La₃Ga₂Ge₄ (space group C2/m), (010) facet, 8.5 Å thick film by PET-MAD-S 1.6 (machine-learned potential) -> surface energy σ 0.79 J/m^2
Th₂Tl₂Au₂Se₅S (space group Amm2) by PBE0 (remark: doubtful: it includes the strain energy of another functional's geometry) -> mixing enthalpy with respect to Cmcm ThTlAuSe₃ and Cmcm ThTlAuS₃ 0.216 meV/atom
Cs2TeCl4Br2 (space group I4/mmm), (100) surface, 11.3 Å film by r2SCAN meta-GGA -> calculated electronic band gap 2.66 eV
Ti₄RhAg (space group P4/mmm), (110) facet, 4.2 Å thick film by DFT (PBEsol) -> work function 4.03 eV
Pt₃NiSe₈ (space group R3̄m), Co-for-Pt substitution, 1 out of 12 by rVV10 -> density of states N(E) averaged over approximately EF ± 0.4 eV 0.323 states/eV per atom
Mg₉LaRh₃ (space group P1̄), neutral Rh-on-Mg antisite (next to 8 Mg and 2 Rh), 26-atom simulation cell, with respect to the elemental phases by r²SCAN+SOC (remark: doubtful: it includes the strain energy of another functional's geometry) -> defect formation enthalpy ΔHf -0.75 eV
Cr₄SbSe₈ (space group R3̄m) by HSE06 hybrid DFT -> maximum site-projected spin moment 3.193 μ_B
Ba₃HfZr₂P₆ (space group C2/m) by r2SCAN meta-GGA -> bulk modulus 76 GPa
La₆RhSn₂ (space group P31m) by DFT (PBEsol) -> density of states N(E) averaged over approximately EF ± 0.4 eV 1.233 states/eV per atom
BaZn₂Bi₂ (space group I4/mmm), (100) facet, 10.0 Å thick film by r²SCAN+D3(BJ)-ATM -> work function 3.69 eV
Ti₃Rh₂Pd (space group P4/mmm), (110) facet, 8.2 Å thick film by MS1 -> work function 4.17 eV
IrB2 (space group Pmmn), (100) surface, 4.7 Å film by HSE06 hybrid DFT (remark: doubtful: it includes the strain energy of another functional's geometry) -> surface energy σ 2.15 J/m^2
zinc-blende InP (space group F4̄3m), Au-for-In substitution, 1 out of 16 by r2SCAN meta-GGA -> lattice parameter a 5.885 Å, mean distance between the dopant and its 4 nearest neighbours 2.430 Å, atomic volume change ΔΩ/Ω0 -1.112 %
InB2P2As (space group P3m1), (11-20) surface, 5.2 Å film by DFT (PBEsol) -> electron affinity (EA) 4.35 eV
ZrRhZnIn (space group F4̄3m), neutral Zn-on-In antisite, calculated in a cell of 32 atoms by HSE06 hybrid DFT -> density of states N(E) averaged over approximately EF ± 0.4 eV 0.376 states/eV per atom
RhSbO₄ (space group I4₁md), (110) facet, 11.6 Å thick film by HISS+SOC (remark: doubtful: it includes the strain energy of another functional's geometry) -> surface energy σ 1.78 J/m^2
NiAl2O4 (space group I41/amd), Ag substituting for Ni, 1 in 4 by DFT (PBEsol) -> density of states N(E) averaged over approximately EF ± 0.4 eV 0.386 states/eV per atom, spin polarization near the Fermi level -80.94 %, net spin magnetic moment per cell 6.997 μ_B, maximum site-projected spin moment 1.666 μ_B
sudovikovite (PtSe₂), Lu-for-Pt substitution, 1 out of 9 by vdW-DF-cx -> density of states N(E) averaged over approximately EF ± 0.4 eV 0.268 states/eV per atom
Au₂InSn₃ (space group P6̄m2), Hg-for-Au substitution (next to 1 Au, 1 In and 6 Sn), 1 out of 12 by r2SCAN meta-GGA -> lattice parameter a 4.396 Å, lattice constant c 18.09 Å, mean distance between the dopant and its 8 nearest neighbours 2.989 Å, atomic volume change ΔΩ/Ω0 0.933 %
Li₂TeI₆, Se-for-Te substitution in a sheet, 1 out of 7 by WC -> electron affinity (EA) 4.50 eV
NiPtAg₄Cu₁₀ (space group Pm) by OFR2 (remark: doubtful: it includes the strain energy of another functional's geometry) -> mixing enthalpy with respect to R3m NiAg₂Cu₅ and R3m PtAg₂Cu₅ -10.15 meV/atom
Au2Ga2Sb (space group P63/mmc), neutral Au-on-Sb antisite, 30-atom cell by vdW-DF3-opt2 -> density of states N(E) averaged over approximately EF ± 0.4 eV 0.356 states/eV per atom
Co₅Pd₂ (space group C2/m), (100) facet, 8.4 Å thick film by r2SCAN meta-GGA -> calculated electronic band gap 0.00 eV
WMoSe₂Te₂ (space group Pmm2), Sb-for-Te substitution (next to 3 W), 1 out of 8 by PET-OMAD-S+D3(BJ) (machine-learned potential) -> substitution energy E_sub 0.65 eV